## tetragonal Cd4S2TeSe in I-4m2, no. 119
LAK results
atomic volume: 24.4 Å³ per atom

## monoclinic Li5InO4 in C2/m, no. 12
AFQMC results
cohesive energy (E_coh): 4.086 eV/atom

## tetragonal FeIr3 in P4/mmm, no. 123, biaxial ε∥ = +1.5%, (001) plane
DFT (PBEsol) results
calculated energy band gap: 0.00 eV

## monoclinic TiVSi2C4 in Pm, no. 6
DFT (r2SCAN) results
D(E) averaged from about 0.4 eV below to about 0.4 eV above EF: 0.408 states/eV per atom
highest zone-center phonon frequency of the computed cell: 785.3 cm-1
ΔH_mix relative to TiSi3C4 (Pmm2) and TiV3C4 (Pmm2): 83.18 meV atom⁻¹

## MgGeZn2S4 in Pmm2
hybrid DFT (HSE06) results
heat of formation: -0.78 eV/atom

## rocksalt gallium(III) nitride in Fm-3m, no. 225, +4.5% biaxial strain in (110), no Poisson relaxation
DFT (PBEsol) results
strain energy Es: 61.12 meV atom⁻¹
mean in-plane stress σ∥ (positive = tensile): 20.75 GPa

## tetragonal NbCoSi in P4/nmm, no. 129
DFT (PBEsol) results
ρ(300 K): 23.4 μΩ-cm

## monoclinic Cs4H4S2TeSe in Cm, no. 8
DFT (PBEsol) results
atomic volume: 32.7 Å³ per atom